Relaxed structures from a DFT study of interstitial O near the interface of Hf0.5Zr0.5O2/SiO2 on Si(001)

They can include metastable forms and reference structures, such as a clean host or a free molecule. Learned potentials proposed many of the starting structures, and made any amorphous part.

A periodic cell (H4Hf17O131Si122Zr16), relaxed in r2SCAN:
290
Lattice="10.8885 0 0 0 10.8885 0 1.0861 -0.355 38.0228" pbc="T T T"
O 2.846 2.695 0.148
O 8.31 8.094 0.206
Si 4.018 3.826 0.297
Si 9.453 9.249 0.288
Si 1.582 1.695 0.404
Si 1.942 6.971 0.449
Si 4.045 9.301 0.383
Si 7.195 6.946 0.494
Si 7.505 1.78 0.57
Si 9.177 3.554 0.611
Si 2.809 0 1.591
Si 0.211 8.119 1.587
Si 8.465 -0.003 1.726
Si 5.662 2.75 1.656
Si 5.605 8.158 1.727
Si 3.021 5.412 1.763
Si 8.295 5.357 1.801
Si 0.095 2.727 1.851
Si 4.254 1.333 2.965
Si 9.758 6.76 3.023
Si 1.52 9.506 3.013
Si 7.006 9.54 3.041
Si 1.543 4.111 3.091
Si 4.336 6.775 3.143
Si 9.772 1.269 3.201
Si 6.914 4.075 3.164
Si 5.613 -0.003 4.386
Si 2.917 2.693 4.383
Si 8.338 2.681 4.449
Si 8.377 8.14 4.379
Si 2.903 8.162 4.398
Si 5.637 5.438 4.547
Si 0.2 5.456 4.455
Si 0.244 10.812 4.505
Si 1.595 1.342 5.804
Si 6.967 1.335 5.786
Si 4.238 4.048 5.806
Si 9.719 4.064 5.791
Si 1.556 6.817 5.792
Si 7.043 6.81 5.822
Si 4.274 9.517 5.776
Si 9.717 9.471 5.802
Si 8.349 -0.027 7.123
Si 0.204 2.704 7.147
Si 5.626 2.704 7.147
Si 2.9 5.443 7.143
Si 2.941 -0.008 7.175
Si 8.383 5.426 7.179
Si 11.08 8.134 7.171
Si 5.65 8.167 7.153
Si 9.705 1.337 8.489
Si 4.304 1.357 8.538
Si 1.552 4.093 8.508
Si 6.987 4.059 8.51
Si 4.282 6.784 8.504
Si 1.557 9.504 8.511
Si 7.017 9.525 8.519
Si 9.734 6.786 8.553
Si 11.047 -0.042 9.844
Si 5.686 0.006 9.885
Si 8.339 2.687 9.866
Si 2.947 2.764 9.854
Si 5.639 5.425 9.876
Si 11.09 5.423 9.903
Si 2.94 8.158 9.87
Si 8.36 8.158 9.895
Si 1.552 1.36 11.091
Si 9.674 4.064 11.214
Si 1.577 6.803 11.236
Si 6.98 6.796 11.24
Si 4.343 9.517 11.212
Si 7.02 1.342 11.305
Si 4.31 4.087 11.291
Si 9.699 9.519 11.286
Si 2.958 0.067 12.421
Si 11.054 2.638 12.453
Si 8.33 5.443 12.597
Si 2.96 5.5 12.624
Si 5.672 8.167 12.647
Si 11.105 8.16 12.599
Si 8.325 -0.052 12.716
Si 5.674 2.715 12.679
Si 1.525 4.026 13.728
Si 1.661 9.595 13.774
Si 4.274 1.296 13.948
Si 9.727 6.801 13.949
Si 9.779 1.312 13.955
Si 7.005 4.107 14.059
Si 4.247 6.909 14.067
Si 6.996 9.468 14.172
Si 2.625 2.508 15.085
Si 10.937 5.173 15.09
Si 0.556 0.178 15.194
Si 8.726 2.958 15.218
Si 3.275 8.763 15.247
Si 5.843 5.762 15.335
Si 5.091 10.388 15.261
Si 8.239 7.837 15.477
O 1.567 1.386 15.634
O 9.846 4.075 15.702
O 7.06 6.754 15.789
H 0.846 5.806 16.163
O 3.069 3.327 16.418
O 8.185 2.189 16.555
O 11.205 10.249 16.6
H 5.368 -0.065 16.661
O 5.09 5.431 16.743
O 2.494 8.65 16.718
O 8.915 8.107 16.958
Si 1.291 9.363 17.57
O 6.502 3.611 17.895
Si 7.866 2.749 18.041
Si 2.6 3.383 17.966
O 10.029 5.924 17.985
O 1.077 3.986 18.077
Si 5.312 4.676 18.146
Si 9.787 7.514 18.204
O 11.229 8.246 18.249
O 9.241 3.486 18.533
O 2.677 1.898 18.575
Si 10.516 4.515 18.647
O 3.834 4.206 18.656
O 1.974 10.261 18.731
O 7.421 1.562 19.016
O 5.926 5.612 19.318
Si 2.076 0.771 19.549
O 9.002 7.755 19.632
O 0.576 1.289 19.917
O 6.654 10.123 20.005
O 10.762 4.793 20.214
Si 7.528 0.59 20.288
O 9.126 0.294 20.442
Si 6.392 5.248 20.829
O 2.948 0.615 20.897
Si 10.387 1.06 21.074
O 7.849 4.611 21.085
Si 9.222 8.041 21.221
Hf 6.011 8.849 21.343
O 5.317 4.196 21.478
O 6.381 6.722 21.525
O 10.418 8.996 21.532
O 7.096 1.249 21.688
O 3.291 5.79 21.708
Zr 9.752 4.514 21.83
O 10.04 2.451 21.904
O 4.157 8.277 21.929
O 7.889 8.637 22.049
O 9.366 6.651 22.1
O 2.883 3.177 22.198
Si 3.923 4.397 22.239
O 1.564 7.703 22.189
O 11.02 0.315 22.371
Si 3.037 7.213 22.416
O 5.417 10.32 22.614
Hf 3.172 1.079 22.808
Zr 0.696 9.257 23.136
O 11.329 4.834 23.171
O 2.585 10.005 23.306
Zr 7.614 6.688 23.368
Hf 6.604 0.892 23.581
O 4.921 1.986 23.61
O 1.612 1.849 23.763
O 3.868 4.624 23.899
O 6.485 5.06 23.856
Hf 10.451 1.586 23.981
O 8.432 2.012 24.035
O 8.884 4.914 23.964
O 3.36 7.231 24.089
O 5.895 7.659 24.087
Hf 1.869 3.86 24.212
Zr 4.447 9.237 24.164
O 11.494 7.867 24.715
O 10.641 -0.218 24.789
Zr 10.455 6.055 24.788
O 8.752 7.503 24.838
O 6.264 10.191 24.935
Hf 5.057 5.971 25.029
O 3.729 0.364 25.098
Zr 7.536 3.658 25.063
O 11.013 3.118 25.298
O 1.421 5.509 25.506
O 6.601 1.721 25.583
Zr 4.56 2.253 25.775
O 2.718 3.055 25.957
O 5.607 4.071 25.978
Hf 2.164 7.356 26.064
O 3.725 8.798 26.083
O 6.73 6.316 26.362
O 3.79 6.086 26.569
O 8.644 9.788 26.589
O 9.815 6.039 26.67
Zr 6.836 -0.219 26.821
Hf 8.327 7.622 26.844
Hf 10.547 10.484 26.836
O 1.477 0.826 26.913
O 1.28 9.159 26.922
O 8.02 3.791 26.966
Zr 3.039 10.509 26.957
O 9.952 1.515 27.105
Hf 0.948 2.767 27.21
O 4.73 0.919 27.396
O 6.546 8.818 27.628
Zr 6.518 4.968 27.946
O 1.891 6.903 28.099
O 9.97 7.96 28.125
O 7.309 1.182 28.237
O 10.412 3.971 28.266
O 2.264 3.805 28.4
Hf 8.902 2.553 28.451
O 4.92 3.697 28.5
Zr 3.369 5.516 28.557
O 8.045 6.21 28.612
Hf 9.98 5.905 28.842
O 5.229 6.439 28.924
O 2.794 9.718 28.941
O 10.628 10.38 28.927
Zr 0.835 8.556 29.06
Zr 5.636 1.929 29.267
O 0.92 1.917 29.408
O 7.317 3.51 29.473
Hf 5.809 8.355 29.47
O 5.451 10.495 29.693
O 3.752 1.54 29.951
O 11.1 6.975 30.221
O 9.271 1.922 30.349
Hf 2.358 2.992 30.288
O 2.899 5.174 30.461
O 7.414 8.212 30.465
Hf 3.646 10.406 30.559
Zr 10.898 0.535 30.662
O 9.576 4.724 30.819
O 4.467 8.511 30.994
O 0.909 9.41 30.979
O 5.866 2.541 31.33
Zr 7.947 3.286 31.489
O 1.954 0.977 31.659
O 1.077 3.742 31.735
Si 10.606 4.56 32.047
Si 7.734 8.441 32.031
O 3.534 3.427 32.13
O 7.097 4.992 32.146
Hf 11.186 7.923 32.248
O 9.193 7.886 32.31
O 9.892 0.149 32.377
O 7.478 9.996 32.375
Zr 2.57 5.252 32.549
O 2.41 7.299 32.499
Si 4.85 2.643 32.602
O 3.203 9.921 32.624
O 7.815 1.748 32.732
O 11.256 5.868 32.727
O 6.526 7.643 32.869
Si 8.415 0.282 33.011
Si 2.756 0.534 33.029
O 4.273 1.171 32.987
O 4.751 5.986 33.001
O 9.787 3.634 33.147
Hf 4.13 8.064 33.054
Si 6.393 5.984 33.176
O 5.443 3.36 33.946
O 11.17 8.812 34.024
O 1.936 0.785 34.365
O 2.447 5.122 34.549
O 8.26 0.084 34.631
O 7.223 5.86 34.581
Si 10.001 3.45 34.805
O 3.636 8.734 34.913
O 3.725 7.268 35.088
O 11.515 2.877 35.153
O 8.796 2.531 35.332
O 9.306 7.47 35.346
O 3.491 2.534 35.419
O 9.675 4.926 35.374
Si 10.775 8.197 35.446
Si 1.962 1.941 35.512
Si 5.112 2.813 35.464
Si 7.818 1.264 35.642
O 6.208 1.599 35.609
Si 8.515 6.069 35.555
Si 2.409 6.303 35.622
O 1.023 7.077 35.761
O 5.417 3.816 36.719
O 10.819 9.232 36.721
O 1.862 1.248 36.975
O 7.88 5.989 37.049
O 8.166 0.792 37.138
O 2.717 5.753 37.108
H 5.77 9.496 37.183
H 10.744 3.616 37.301
O 4.046 7.792 37.961

A periodic cell (H4Hf17O131Si122Zr16, charge +2), relaxed in r2SCAN:
290
Lattice="10.8885 0 0 0 10.8885 0 1.0861 -0.355 38.0228" pbc="T T T"
Si 9.541 9.311 0.248
Si 2.094 6.997 0.286
O 8.405 8.162 0.337
Si 1.669 1.743 0.362
O 2.939 2.746 0.438
Si 4.07 3.898 0.375
Si 7.307 6.96 0.406
Si 4.176 9.385 0.37
Si 7.572 1.853 0.5
Si 9.269 3.601 0.547
Si 2.904 0.042 1.617
Si 0.331 8.126 1.593
Si 5.705 8.177 1.706
Si 8.512 0.059 1.756
Si 0.137 2.744 1.849
Si 5.76 2.784 1.774
Si 8.387 5.378 1.798
Si 3.034 5.492 1.866
Si 4.318 1.364 3
Si 9.839 6.788 3.006
Si 1.609 9.537 3.015
Si 7.076 9.559 3.032
Si 1.572 4.128 3.102
Si 9.825 1.316 3.224
Si 7.02 4.129 3.209
Si 4.408 6.851 3.158
Si 5.687 0.018 4.416
Si 2.974 2.728 4.419
Si 2.975 8.217 4.447
Si 8.452 8.167 4.392
Si 8.417 2.723 4.511
Si 0.243 5.482 4.489
Si 0.308 10.836 4.513
Si 5.698 5.483 4.569
Si 1.644 1.369 5.823
Si 7.031 1.363 5.812
Si 4.3 4.087 5.823
Si 9.782 4.101 5.844
Si 1.62 6.844 5.805
Si 7.104 6.848 5.838
Si 9.784 9.501 5.812
Si 4.341 9.56 5.817
Si 2.993 0.027 7.212
Si 8.411 -0.005 7.153
Si 0.264 2.727 7.191
Si 5.68 2.733 7.174
Si 2.957 5.471 7.174
Si 8.428 5.46 7.218
Si 0.249 8.16 7.195
Si 5.71 8.197 7.191
Si 9.757 1.361 8.517
Si 1.61 4.118 8.536
Si 7.035 4.087 8.538
Si 4.338 6.811 8.529
Si 1.608 9.532 8.532
Si 7.072 9.552 8.547
Si 4.352 1.393 8.564
Si 9.784 6.819 8.574
Si 5.729 0.033 9.917
Si 11.094 -0.021 9.886
Si 8.383 2.706 9.905
Si 2.994 2.789 9.901
Si 5.684 5.447 9.92
Si 11.137 5.449 9.93
Si 2.986 8.183 9.902
Si 8.408 8.179 9.934
Si 1.598 1.379 11.123
Si 9.719 4.091 11.232
Si 4.387 9.537 11.231
Si 7.057 1.363 11.334
Si 4.353 4.109 11.329
Si 1.62 6.827 11.255
Si 7.024 6.82 11.271
Si 9.74 9.54 11.316
Si 2.998 0.085 12.485
Si 11.094 2.66 12.51
Si 11.138 8.166 12.642
Si 5.709 2.731 12.73
Si 2.991 5.523 12.664
Si 8.373 5.454 12.652
Si 5.711 8.192 12.694
Si 8.355 -0.042 12.755
Si 1.551 4.064 13.763
Si 1.701 9.588 13.796
Si 4.315 1.313 13.999
Si 9.809 1.318 13.97
Si 9.767 6.808 13.986
Si 7.04 4.12 14.088
Si 4.264 6.946 14.082
Si 7.021 9.491 14.207
Si 2.643 2.539 15.147
Si 10.98 5.194 15.181
Si 0.579 0.169 15.258
Si 8.752 2.949 15.304
Si 3.304 8.79 15.332
Si 5.139 10.426 15.342
Si 5.852 5.777 15.4
Si 8.273 7.852 15.53
O 1.582 1.393 15.607
O 9.884 4.069 15.696
O 7.084 6.769 15.77
H 0.903 5.828 16.234
O 3.05 3.353 16.461
O 8.182 2.167 16.589
O 11.235 10.226 16.62
H 5.447 -0.027 16.73
O 5.051 5.468 16.754
O 2.509 8.651 16.756
O 8.952 8.14 16.965
Si 1.307 9.357 17.654
O 6.473 3.633 17.783
O 10.011 5.925 17.936
Si 2.566 3.397 18.035
Si 7.816 2.765 18.089
O 1.041 4 18.065
Si 5.298 4.687 18.174
Si 9.788 7.506 18.25
O 11.244 8.218 18.259
O 9.205 3.509 18.506
O 2.643 1.902 18.59
O 3.816 4.229 18.667
Si 10.482 4.534 18.684
O 1.994 10.282 18.753
O 7.303 1.608 19.043
O 5.954 5.619 19.289
Si 2.062 0.789 19.621
O 8.966 7.765 19.613
O 11.432 1.274 19.915
O 6.586 10.136 20.01
O 10.738 4.847 20.214
Si 7.46 0.597 20.313
O 9.073 0.347 20.356
Si 6.384 5.285 20.838
O 2.94 0.633 20.936
O 7.829 4.613 21.038
Si 10.32 1.08 21.064
Si 9.19 8.083 21.217
O 5.271 4.244 21.426
Hf 5.947 8.894 21.412
O 10.411 9.023 21.445
O 6.384 6.778 21.47
O 3.232 5.815 21.644
O 7.062 1.238 21.716
O 4.083 8.293 21.772
O 9.994 2.488 21.856
Zr 9.716 4.539 21.866
O 7.878 8.695 22.044
O 9.326 6.682 22.064
O 2.865 3.188 22.179
Si 3.876 4.435 22.201
O 1.507 7.725 22.153
O 10.9 0.32 22.365
Si 2.99 7.248 22.351
O 5.284 10.396 22.634
Hf 3.179 1.108 22.879
O 11.306 4.861 23.15
Zr 11.534 9.269 23.12
O 2.523 10.018 23.307
Zr 7.598 6.763 23.36
Hf 6.531 0.916 23.628
O 4.896 2.061 23.648
O 1.55 1.86 23.72
O 6.455 5.137 23.746
O 3.808 4.7 23.842
O 8.854 4.934 23.915
Hf 10.398 1.585 23.991
O 8.379 2.029 24.003
O 3.33 7.293 24.027
O 5.849 7.744 23.972
Hf 1.848 3.865 24.19
Zr 4.363 9.302 24.203
O 11.467 7.859 24.688
O 10.605 -0.226 24.765
Zr 10.424 6.046 24.799
O 8.757 7.517 24.819
Hf 5.016 6.024 24.939
O 6.225 10.185 24.932
Zr 7.478 3.681 24.979
O 3.694 0.396 25.092
O 10.965 3.152 25.261
O 1.396 5.512 25.501
O 6.558 1.729 25.603
O 5.58 4.124 25.818
Zr 4.549 2.29 25.929
O 2.681 3.049 25.904
Hf 2.124 7.36 26.042
O 3.683 8.804 26.1
O 6.697 6.322 26.26
O 3.768 6.091 26.508
O 8.606 9.752 26.557
O 9.769 6.018 26.668
Hf 8.288 7.609 26.829
Hf 10.488 10.482 26.816
Zr 6.772 10.594 26.835
O 1.432 0.822 26.874
O 7.983 3.79 26.877
O 1.213 9.136 26.921
O 9.899 1.52 27.033
Zr 2.962 10.481 27.017
Hf 0.87 2.751 27.17
O 4.748 0.734 27.378
O 6.565 8.733 27.666
Zr 6.441 4.909 27.807
O 4.907 3.404 28.083
O 1.861 6.899 28.09
O 7.31 1.108 28.197
O 9.887 7.912 28.151
O 2.212 3.747 28.337
O 10.343 3.961 28.266
Hf 8.841 2.534 28.416
Zr 3.26 5.483 28.485
O 7.918 6.211 28.562
Hf 9.852 5.872 28.856
O 5.169 6.297 28.876
O 10.537 10.351 28.878
O 2.69 9.735 28.982
Zr 11.63 8.53 29.069
Zr 5.591 1.808 29.151
O 11.693 1.865 29.354
O 7.221 3.507 29.364
Hf 5.851 8.171 29.494
O 5.477 10.386 29.662
O 3.655 1.45 29.804
Hf 2.264 2.894 30.224
O 11.003 6.901 30.215
O 9.172 1.893 30.296
O 2.97 4.995 30.378
Zr 10.749 0.488 30.644
Hf 3.721 10.35 30.563
O 7.302 8.012 30.701
O 9.397 4.699 30.859
O 4.435 8.428 30.917
O 11.563 9.35 30.962
O 5.747 2.476 31.117
Zr 7.766 3.274 31.425
O 0.97 3.773 31.572
O 1.738 0.888 31.681
Si 10.507 4.533 32.022
O 3.368 3.206 32.135
Hf 11.069 7.853 32.239
O 9.704 0.041 32.342
O 6.86 4.785 32.295
O 2.3 7.205 32.266
Si 7.572 8.271 32.282
O 4.205 0.816 32.395
Si 4.726 2.381 32.38
Zr 2.527 5.184 32.452
O 9.09 7.841 32.533
O 7.693 1.688 32.607
O 7.295 9.847 32.599
O 11.133 5.829 32.733
O 4.533 5.911 32.746
O 2.994 9.721 32.693
Si 2.672 0.394 32.926
Hf 4.042 7.887 32.925
Si 8.247 0.233 33.004
O 6.325 7.464 33.096
O 9.855 3.572 33.2
Si 6.226 5.716 33.472
O 5.372 2.699 33.764
O 11.335 8.779 34.031
O 2.342 0.946 34.379
O 7.712 5.891 34.365
O 2.364 5.258 34.459
O 8.137 0.253 34.652
Si 10.257 3.496 34.796
O 5.524 4.926 34.754
O 3.587 7.587 34.886
O 11.784 2.978 35.125
Si 5.313 3.382 35.294
Si 2.28 2.161 35.455
O 9.219 2.49 35.493
O 9.979 4.954 35.451
Si 8.793 6.08 35.481
Si 2.575 6.471 35.468
O 9.508 7.531 35.502
Si 10.968 8.231 35.468
Si 7.941 1.507 35.635
O 3.682 2.931 35.589
O 6.557 2.303 35.768
O 1.188 7.174 35.985
O 10.939 9.342 36.745
O 2.093 1.367 36.919
O 5.489 4.061 36.974
O 2.993 5.824 36.96
O 8.073 5.987 36.993
O 8.168 0.843 37.144
H 5.892 9.606 37.184
H 10.937 3.718 37.305
O 4.163 7.887 38.003

A periodic cell (H4Hf17O131Si122Zr16, charge -1, net moment 1 μB), relaxed in r2SCAN:
290
Lattice="10.8885 0 0 0 10.8885 0 1.0861 -0.355 38.0228" pbc="T T T"
Si 2.104 7.007 0.338
O 8.443 8.18 0.312
Si 9.583 9.338 0.317
Si 1.727 1.738 0.391
O 3.001 2.733 0.373
Si 4.118 3.911 0.384
Si 4.201 9.371 0.411
Si 7.372 6.965 0.479
Si 7.584 1.841 0.559
Si 9.3 3.581 0.612
Si 2.938 0.042 1.631
Si 0.358 8.143 1.58
Si 5.78 2.808 1.743
Si 5.739 8.166 1.723
Si 8.542 0.06 1.762
Si 8.438 5.381 1.836
Si 3.076 5.48 1.832
Si 0.195 2.732 1.861
Si 4.364 1.376 3.004
Si 9.889 6.803 3.03
Si 1.637 9.535 3.024
Si 1.616 4.14 3.11
Si 7.106 9.564 3.051
Si 9.862 1.312 3.231
Si 7.041 4.126 3.212
Si 4.431 6.833 3.161
Si 5.712 0.02 4.419
Si 3.007 2.731 4.415
Si 3.007 8.211 4.44
Si 8.483 8.17 4.397
Si 8.445 2.723 4.503
Si 0.285 5.483 4.494
Si 0.337 10.834 4.518
Si 5.727 5.481 4.571
Si 1.676 1.373 5.823
Si 7.061 1.363 5.813
Si 4.328 4.085 5.828
Si 9.81 4.104 5.841
Si 1.653 6.846 5.813
Si 7.133 6.849 5.842
Si 9.812 9.501 5.822
Si 4.367 9.559 5.817
Si 3.018 0.026 7.208
Si 8.438 -0.003 7.154
Si 0.29 2.728 7.183
Si 5.707 2.73 7.173
Si 2.986 5.47 7.176
Si 8.455 5.46 7.215
Si 0.277 8.158 7.198
Si 5.737 8.197 7.187
Si 9.783 1.363 8.519
Si 1.633 4.119 8.537
Si 7.059 4.086 8.539
Si 4.362 6.812 8.534
Si 1.633 9.531 8.537
Si 7.098 9.554 8.548
Si 4.378 1.391 8.565
Si 9.81 6.816 8.579
Si 5.754 0.033 9.909
Si 11.118 -0.022 9.877
Si 8.406 2.708 9.894
Si 3.017 2.788 9.89
Si 5.706 5.445 9.909
Si 11.157 5.443 9.927
Si 3.009 8.181 9.897
Si 8.43 8.181 9.927
Si 1.617 1.383 11.123
Si 9.737 4.086 11.238
Si 4.407 9.545 11.232
Si 7.08 1.365 11.331
Si 4.373 4.109 11.325
Si 1.639 6.823 11.258
Si 7.045 6.818 11.267
Si 9.763 9.54 11.316
Si 3.019 0.086 12.453
Si 11.107 2.656 12.483
Si 8.387 5.455 12.624
Si 11.161 8.168 12.627
Si 8.377 -0.036 12.741
Si 5.73 2.73 12.711
Si 3.011 5.519 12.652
Si 5.725 8.19 12.665
Si 1.572 4.047 13.757
Si 1.714 9.607 13.792
Si 4.327 1.315 13.984
Si 9.822 1.328 13.978
Si 9.776 6.811 13.975
Si 7.054 4.125 14.086
Si 4.293 6.939 14.08
Si 7.039 9.486 14.19
Si 2.661 2.519 15.115
Si 10.98 5.183 15.129
Si 0.592 0.177 15.21
Si 8.76 2.962 15.256
Si 3.316 8.784 15.283
Si 5.141 10.405 15.296
Si 5.872 5.779 15.351
Si 8.272 7.851 15.488
O 1.606 1.383 15.632
O 9.889 4.076 15.716
O 7.093 6.767 15.798
H 0.892 5.818 16.196
O 3.067 3.329 16.453
O 8.198 2.183 16.571
O 11.232 10.244 16.601
H 5.432 -0.052 16.692
O 5.074 5.45 16.726
O 2.524 8.664 16.738
O 8.952 8.143 16.947
Si 1.312 9.37 17.599
O 6.473 3.614 17.825
Si 2.576 3.394 18.003
O 10.021 5.936 17.96
Si 7.832 2.758 18.055
O 1.051 3.996 18.075
Si 5.297 4.686 18.136
Si 9.794 7.526 18.212
O 11.249 8.241 18.248
O 9.205 3.51 18.525
O 2.647 1.917 18.619
O 3.817 4.234 18.654
Si 10.489 4.532 18.661
O 1.983 10.282 18.741
O 7.345 1.591 19.028
O 5.935 5.618 19.278
Si 2.049 0.781 19.6
O 8.976 7.779 19.6
O 11.417 1.267 19.916
O 6.571 10.14 20.01
O 10.733 4.822 20.211
Si 7.454 0.6 20.303
O 9.059 0.319 20.401
Si 6.354 5.277 20.817
O 2.908 0.622 20.94
Si 10.317 1.068 21.067
O 7.801 4.617 21.059
Si 9.172 8.071 21.199
O 5.245 4.238 21.424
Hf 5.93 8.886 21.387
O 6.344 6.766 21.469
O 10.378 9.019 21.483
O 3.207 5.814 21.643
O 7.032 1.242 21.705
Zr 9.703 4.531 21.837
O 4.064 8.292 21.794
O 9.978 2.472 21.871
O 7.849 8.673 22.029
O 9.306 6.671 22.053
O 2.836 3.186 22.181
Si 3.851 4.431 22.194
O 1.487 7.721 22.158
O 10.911 0.316 22.369
Si 2.967 7.244 22.354
O 5.277 10.376 22.628
Hf 3.152 1.101 22.87
Zr 11.512 9.264 23.13
O 11.278 4.851 23.152
Zr 7.572 6.737 23.338
O 2.507 10.011 23.318
Hf 6.505 0.907 23.614
O 4.872 2.047 23.634
O 1.53 1.854 23.725
O 3.783 4.697 23.837
O 6.428 5.122 23.751
O 8.827 4.918 23.914
Hf 10.376 1.58 23.985
O 8.354 2.012 24.005
O 3.302 7.283 24.031
O 5.828 7.722 23.986
Hf 1.827 3.857 24.187
Zr 4.348 9.289 24.198
O 11.433 7.844 24.691
Zr 10.389 6.028 24.801
O 8.716 7.492 24.814
O 10.575 10.654 24.763
Hf 4.991 6.012 24.944
O 6.207 10.172 24.928
Zr 7.452 3.667 24.974
O 3.683 0.385 25.103
O 10.941 3.139 25.262
O 1.364 5.499 25.503
O 6.528 1.715 25.599
O 5.553 4.109 25.814
O 2.663 3.034 25.89
Zr 4.528 2.269 25.954
Hf 2.095 7.347 26.042
O 3.655 8.789 26.096
O 6.659 6.305 26.275
O 3.733 6.078 26.506
O 8.58 9.732 26.552
O 9.731 6.005 26.67
Hf 8.254 7.59 26.829
Hf 10.46 10.467 26.819
Zr 6.745 10.582 26.834
O 1.41 0.803 26.864
O 7.96 3.776 26.872
O 1.182 9.121 26.921
O 9.873 1.506 27.03
Zr 2.935 10.457 27.027
Hf 0.851 2.731 27.173
O 4.734 0.686 27.387
O 6.534 8.726 27.681
Zr 6.406 4.876 27.807
O 4.903 3.334 28.051
O 1.823 6.89 28.084
O 7.293 1.091 28.195
O 9.844 7.9 28.152
O 2.214 3.704 28.313
O 10.322 3.954 28.265
Hf 8.823 2.521 28.418
Zr 3.209 5.469 28.496
O 7.872 6.206 28.57
Hf 9.811 5.859 28.877
O 5.134 6.254 28.881
O 10.504 10.342 28.877
O 2.664 9.72 28.988
Zr 11.589 8.514 29.081
Zr 5.559 1.762 29.177
O 11.659 1.844 29.338
O 7.202 3.492 29.358
Hf 5.833 8.127 29.509
O 5.477 10.393 29.705
O 3.616 1.433 29.796
Hf 2.213 2.891 30.237
O 10.962 6.896 30.206
O 9.151 1.896 30.298
O 2.839 4.984 30.351
Hf 3.7 10.334 30.58
Zr 10.73 0.475 30.658
O 7.25 7.982 30.76
O 9.34 4.688 30.857
O 4.399 8.394 30.877
O 11.516 9.35 30.962
O 5.672 2.568 31.096
Zr 7.725 3.236 31.417
O 11.764 3.741 31.542
O 1.711 0.877 31.698
Si 10.446 4.526 32.031
O 3.282 3.201 32.128
O 9.632 0.006 32.306
O 6.936 4.788 32.344
O 2.18 7.26 32.306
Hf 11.059 7.886 32.301
Si 7.558 8.224 32.337
O 4.204 0.854 32.386
Si 4.676 2.44 32.388
O 7.594 1.61 32.524
Zr 2.441 5.198 32.479
O 4.304 5.895 32.563
O 9.073 7.816 32.563
O 3.02 9.727 32.633
O 11.066 5.835 32.716
O 7.247 9.781 32.696
Si 2.686 0.39 32.93
Hf 4.01 7.783 32.901
Si 8.195 0.203 33.018
O 9.836 3.578 33.24
O 6.387 7.328 33.182
Si 6.577 5.676 33.636
O 5.357 2.808 33.734
O 11.306 8.873 34.053
O 2.397 0.901 34.399
O 8.002 5.792 34.418
O 2.313 5.294 34.483
O 8.164 0.311 34.651
O 5.614 5.006 34.742
Si 10.32 3.49 34.827
O 3.646 7.554 34.862
O 11.828 2.912 35.079
Si 5.333 3.446 35.31
Si 2.329 2.131 35.476
O 9.24 2.537 35.521
O 3.696 2.963 35.541
O 10.189 4.953 35.518
Si 2.606 6.488 35.505
O 9.603 7.548 35.539
Si 11.023 8.332 35.523
Si 9.002 6.062 35.608
Si 7.966 1.548 35.672
O 6.586 2.348 35.702
O 1.27 7.291 35.983
O 10.963 9.409 36.795
O 2.152 1.353 36.927
O 5.471 4.081 36.95
O 2.998 5.848 36.981
O 8.201 5.953 37.044
O 8.178 0.883 37.159
H 5.923 9.596 37.225
H 10.949 3.668 37.35
O 4.194 7.881 38
